DFT results

Ti2Ga3 [P4/m], (110) surface, 4.4 Å film by r2SCAN meta-GGA => computed electronic band gap 0.00 eV
NbNi2(1 1 0) [Cmcm, #63], 7.7 Å thin film by vdW-DF3-opt1 => computed electronic band gap 0.00 eV
NaYTl2Cl6 [R-3, #148] by TM => computed electronic band gap 4.26 eV
ordered In0.25Ga0.75Se0.75S0.25 [Pm, #6] by HSE06+D3 => computed electronic band gap 1.81 eV
ordered Cs0.5K0.5C [Pnma, #62] by DFT (PBEsol) => computed electronic band gap 3.40 eV
YWN3(0 1 0) [Pmc21, #26], 5.9 Å thin film by DFT-LDA => computed electronic band gap 1.44 eV
Y3CuAg2 [P4/mmm, #123] by HSE06 hybrid DFT => computed electronic band gap 0.00 eV
ordered Ge0.25Si0.75 [Pmmn, #59] by DFT-LDA => computed electronic band gap 0.45 eV
ordered MoTe1.5Se0.5, ultrathin sheet by WC => computed electronic band gap 1.22 eV
YZr2Zn [P4mm, #99] by HSE06 hybrid DFT => computed electronic band gap 0.00 eV
ordered MoS0.5Se0.5Te [Cm, #8] by r2SCAN meta-GGA => computed electronic band gap 0.90 eV
Ca2Zn11CuGe4 [I4/mmm, #139] by HSE06 hybrid DFT => computed electronic band gap 0.00 eV
BaPdAlSi2 [I-4m2] by HSE06 hybrid DFT => computed electronic band gap 0.00 eV
Cr2PdTe6 [P-31m, #162] by rVV10 => computed electronic band gap 0.00 eV
Cu2ZnGeS2Te2 [Fmm2, #42] by DFT-LDA => computed electronic band gap 0.00 eV
HfTa5Mo4(1 0 1) [P4/mmm, #123], 12.6 Å thin film by HISS => computed electronic band gap 0.00 eV
Ca2CuAgTe2F2 [P-4m2] by SOGGA11-X => computed electronic band gap 4.07 eV
La2Zr3Zn2(11-20) [R3m, #160], 10.2 Å thin film by r2SCAN+SOC => computed electronic band gap 0.00 eV
Hf2TiSe2Te4 [C2/m, #12], ultrathin sheet, 1-layer-thick film by DFT-LDA => computed electronic band gap 0.00 eV
Sc5Sb4S [I4/mmm], (100) surface, 6.0 Å film by HSE06 hybrid DFT => computed electronic band gap 0.00 eV
Rb2KCoH6 [Fm-3m, #225] by HSE06 hybrid DFT => computed electronic band gap 4.38 eV
Mg2Sc2Pd(1 1 0) [I4/mmm, #139], 6.9 Å thin film by DFT (PBEsol) => computed electronic band gap 0.00 eV
ZrTiNbN3(0 1 0) [C2/c, #15], 9.3 Å thin film by HSE06 hybrid DFT => computed electronic band gap 0.00 eV
Zr2NiGe2 [C2/m], (001) surface, 8.5 Å film by DFT-LDA => computed electronic band gap 0.00 eV
ordered Mn8Si0.5Ge0.5 [C2/m, #12] by optB88-vdW => computed electronic band gap 0.00 eV
CaLa4Y [P4/mmm] by DFT (PBEsol) => computed electronic band gap 0.00 eV
HfMo2O8 [C2/m, #12] by HSE06+D3(BJ) => computed electronic band gap 4.45 eV
Ru2Si(0 1 0) [Pnma, #62], 6.0 Å thin film by HSE06 hybrid DFT => computed electronic band gap 0.00 eV
In2Po5 [C2/m, #12], ultrathin sheet, 2 layers thick by DFT-LDA => computed electronic band gap 0.43 eV
CsRbCaCl4(1 0 0) [I4mm, #107], 5.3 Å thin film by HSE06 hybrid DFT => computed electronic band gap 6.08 eV
Hf3Co2Au3(10-10) [P-62m, #189], 12.0 Å thin film by HSE06 hybrid DFT => computed electronic band gap 0.00 eV
InRhF6 [C2/m, #12], ultrathin sheet, 3 layers thick by SCAN => computed electronic band gap 2.30 eV